{"formula": "LaBi2O4Cl", "sg": "P4/mmm", "case": "+1.5% shear strain between [110] and [001]", "xc": "r²SCAN", "remark": "without LO-TO splitting", "maximum zone-center phonon frequency (no LO-TO splitting) [cm⁻¹]": 517}
{"formula": "BGaN2", "sg": "R3m, #160", "case": "at p = 20 GPa", "xc": "PBEsol", "remark": "without LO-TO splitting", "maximum zone-center phonon frequency (no LO-TO splitting) [cm⁻¹]": 1141}
{"formula": "defect chalcopyrite In2Se4Zn", "case": "+1% biaxial strain parallel to (001)", "xc": "PET-OMAD-S (machine-learned potential)", "remark": "without LO-TO splitting", "maximum zone-center phonon frequency (no LO-TO splitting) [cm⁻¹]": 210}
{"formula": "Cr3Pb", "sg": "Pm-3n, #223", "xc": "LDA", "remark": "doubtful; without LO-TO splitting", "maximum zone-center phonon frequency (no LO-TO splitting) [cm⁻¹]": 275}